Ag₂NiGeO₄ (space group Pmm2), +2% (001) biaxial strain by PBEsol → net magnetization 0.08 Bohr magnetons per atom